DFT results

r²SCAN+rVV10 gives a surface Ga atom (bonded to 4 O, and to O of the adsorbate; 2.2 Å below the adsorbate-free surface's top heavy atom) beside intact adsorbed RuO4 on bare amorphous InGaZnO4 (coverage 0.86 per nm²) (remark: one small patch, and a learned potential made the glass) a shortest bond length Ga-O of 1.82 Å, a longest bond length Ga-O of 1.93 Å and a bond length Ga-O (to the adsorbate) of 2.24 Å.

HSE06 hybrid DFT predicts that a Si atom (bonded to 2 O at 1.62 to 1.85 Å and 2 Si at 2.34 to 2.38 Å; 4.3 Å from the defect's centre; 0.8 Å into the Si from the interface) at a Si vacancy (charge +1; spin moment 1 μB; 0.6 Å into the Si from the interface) in a stack of SiO2 on Si(001) (model 3) (remark: one small model of the interface; includes a wider rearrangement of the stack; atoms move off their sites; not converged with the cell's size) has an intrinsic-atomic-orbital (IAO) charge of Si (ground state) of 0.95 e.